1. rhombohedral SbBr3 in R-3: PBEsol, on the structure from HSE06+D3 electronic dielectric constant calculated with PBEsol 4.75
2. hexagonal ThGaGe in P-6m2: GGA-PBEsol crystallographic density Dx 9.58 g/cm3, density of states at the Fermi level 1.01 per eV per atom